Calculated properties

According to r2SCAN, ordered AgGaTe0.25S0.25Se1.5 (P1) (remark: doubtful: the cell and its end members may not have kept one structure) has a mixing energy relative to Ag2Ga2SSe3 and Ag2Ga2TeSe3 in the P1 structure of -18.10 meV/atom.